Computed values

formula, case, theory, remark, result
bare monoclinic HfO2(-111), "F atom (bonded to Hf of the surface) of reacted hexafluorobutadiene (split into C4F5 (on Hf and O) and F (on Hf)), coverage 0.76 per nm²", r2SCAN+rVV10, other products may be lower, "d(F–Hf_surf) 1.93 Å; height along the surface normal, measured from the adsorbate-free slab's topmost heavy atom 1.0 Å"
(0001)-oriented β-Si3N4 with surface concentrations of 6.0 × 10¹⁴ NH2/cm² and 6.0 × 10¹⁴ NH/cm², "F atom (bonded to Hf; one of 2 alike) of intact adsorbed HfF4, at a coverage of 0.67/nm²", r2SCAN+rVV10, -, "length of the F–Hf bond 1.89 Å; height along the surface normal, measured from the adsorbate-free slab's topmost heavy atom 3.5 Å"
"dehydrated a-SiO2 surface carrying free OH groups (1.4 per nm²) alongside strained, exposed Si atoms", "F atom (bonded to Hf; one of 3 alike) of intact adsorbed HfF4, at a coverage of 0.69/nm²", r2SCAN+rVV10, "one small patch, and a learned potential made the glass; the surface is metastable, as it has a lower form; partly dissociated, with a bond stretched by over 18%; at best metastable, as a reacted form is lower", "length of the F–Hf bond 1.90 Å; height along the surface normal, measured from the adsorbate-free slab's topmost heavy atom -0.7 Å"